Calculated properties

Al4Ti8CN3 (P-3m1) by LAK => density of electronic states g(E) within roughly 0.4 eV on either side of the Fermi level 0.411 states/eV per atom